Computed values

* Mg2ZnCuO4 [Pm, #6]: DFT-PBEsol mean interatomic distance between zinc and its 4 nearest neighbouring atoms 1.967 angstrom, mean interatomic distance between copper and its 4 nearest neighbouring atoms 1.972 angstrom
* Zn4SSeTe2 [Pm]: DFT-PBEsol mean interatomic distance between zinc and its 4 nearest neighbouring atoms 2.509 angstrom
* ZnCdSn2O6 [Cm, #8]: DFT-PBE mean interatomic distance between zinc and its 4 nearest neighbouring atoms 2.003 angstrom, mean interatomic distance between cadmium and its 4 nearest neighbouring atoms 2.241 angstrom
* MgZn4O5 [Cm, #8]: DFT-PBEsol mean interatomic distance between zinc and its 4 nearest neighbouring atoms 1.972 angstrom
* MgZn3Cd2O6 [Cm, #8]: DFT-PBE mean interatomic distance between zinc and its 4 nearest neighbouring atoms 2.011 angstrom, mean interatomic distance between cadmium and its 4 nearest neighbouring atoms 2.208 angstrom
* Cd9ZnHg2S12 [Cm]: DFT (r2SCAN) mean interatomic distance between zinc and its 4 nearest neighbouring atoms 2.357 angstrom, mean interatomic distance between mercury and its 4 nearest neighbouring atoms 2.580 angstrom
* Mg2ZnHgSeTe3 [Aem2, #39]: DFT-PBE mean interatomic distance between zinc and its 4 nearest neighbouring atoms 2.637 angstrom
* Zn2CdS3 [Cmc21]: DFT-PBE mean interatomic distance between zinc and its 4 nearest neighbouring atoms 2.362 angstrom
* CdMgZnO3 [Cm, #8]: DFT-PBE mean interatomic distance between zinc and its 4 nearest neighbouring atoms 2.034 angstrom, mean interatomic distance between magnesium and its 4 nearest neighbouring atoms 1.995 angstrom